α-cristobalite SiO2(101) slab terminated by 4.9 single Si–OH groups per nm² of surface, etch step (*CH2)SiF3 + HF(g) + NH3(g) → *CH3 + NH3(g) + SiF4(g) (HF breaking the last Si-C back bond, with NH3 as the proton's relay), periodic slab with a lateral area of 1.63 nm² by r2SCAN+rVV10 (remark: this method missed its lab check on barriers; a barrierless path may exist; a higher saddle may lie on the way; the saddle covers only a later part of the step) -> transition-state energy minus the sum of the isolated reactant energies -0.23 eV